compound & symmetry & system & theory & remark & result & measured \\
\hline
PdPt3Ge2Si2 & Pm & on the lattice of PdNi3Ge2Si2 & DFT-PBEsol & - & computed bandgap 0.00 eV & - \\
AlCo2CuO4 & C2/m & at 6 GPa & PET-OMAD-S (machine-learned potential) & - & mean atomic volume 9.5 Å^3/atom & - \\
In2O3 & P-3m1 & - & DFT-PBEsol & - & theoretical density 7.461 g/cm³; mean nearest-neighbour distance 2.160 Å; unit cell dimension a 3.427 Å; unit cell dimension c 6.075 Å; average distance from the In site to its 7 nearest neighbors 2.305 Å & In2O3 (cubic bixbyite, Ia-3): density = 7.1 g/cm³ \\
CuInO & Pma2 & - & rVV10 & - & mean atomic volume 18.4 Å^3/atom & - \\
ScGaO3 & C2/m & - & DFT (LDA) & - & hole conductivity effective mass (directional harmonic mean) 1.926 m_e & - \\
Ti2PbCaO6 & Pmm2 & - & DFT-PBEsol & - & computed bandgap 2.32 eV & - \\
Ti2ZrTaSi4 & Pm & - & DFT (r2SCAN) & doubtful: it includes the strain energy of another functional's geometry & formation energy from the elements -0.74 eV per atom & - \\
TiGeO4 & P2_1/c & -4.5% uniaxial strain along [100], other dimensions held & HSEsol & - & computed minimum direct energy gap 3.320 eV & - \\